Computed values

CaSi2 (calcium disilicide) (space group R-3m, no. 166), stoichiometric crystal | PBEsol + transition-state theory with r²SCAN vibrations (remark: the same calculation in r2SCAN missed its lab check on diffusion in compounds; a lower path may exist) | activation energy for net-transport (non-tracer) diffusion of Ca in the basal plane at 300 °C: 2.18 eV | log10 of the mass-transport (not tracer) diffusion coefficient of Ca in cm²/s at 100 °C in the basal plane: -30.3 | log10 of the mass-transport (not tracer) diffusion coefficient of Ca in cm²/s at 300 °C in the basal plane: -19.9 | log10 of the mass-transport (not tracer) diffusion coefficient of Ca in cm²/s at 400 °C in the basal plane: -17.1
CaSi (space group Cmcm), 0.2 at.% excess Ca | PBEsol + transition-state theory with r²SCAN vibrations (remark: the same calculation in r2SCAN missed its lab check on diffusion in compounds; a lower path may exist) | diffusion activation energy Q of Ca in the c direction at 300 °C (net atomic transport, not tracer): 1.68 eV | log₁₀ of the c-axis Ca diffusivity for net mass transport (not the tracer diffusivity) in cm²/s at 100 °C: -26.6 | log₁₀ of the c-axis Ca diffusivity for net mass transport (not the tracer diffusivity) in cm²/s at 300 °C: -18.6 | log₁₀ of the c-axis Ca diffusivity for net mass transport (not the tracer diffusivity) in cm²/s at 400 °C: -16.4
Al4Ca (space group I4/mmm, no. 139), 0.2 at.% excess Al | PBEsol + transition-state theory with r²SCAN vibrations (remark: the same calculation in r2SCAN missed its lab check on diffusion in compounds; a lower path may exist) | diffusion activation energy Q of Ca in the c direction at 300 °C (net atomic transport, not tracer): 4.94 eV | log₁₀ of the c-axis Ca diffusivity for net mass transport (not the tracer diffusivity) in cm²/s at 100 °C: -60.8 | log₁₀ of the c-axis Ca diffusivity for net mass transport (not the tracer diffusivity) in cm²/s at 300 °C: -37.5 | log₁₀ of the c-axis Ca diffusivity for net mass transport (not the tracer diffusivity) in cm²/s at 400 °C: -31.1